Computed values

At the PBEsol level, Mg substituting for Al at the (112)[1-10] symmetric tilt grain boundary in θ-CuAl2 (one solute atom per 0.83 nm²) (remark: not checked against measurements; the fracture surfaces are metastable) shows a ΔW<sub>sep</sub> per solute atom (Rice-Wang), as-cleaved solute site, negative for embrittlement of 0.21 eV.